First-principles data

## Mg2Sn2SbPAs2 [P1], 1 + 1 superlattice
DFT (r2SCAN) results
directionally averaged hole effective mass (harmonic mean): 0.189 m_0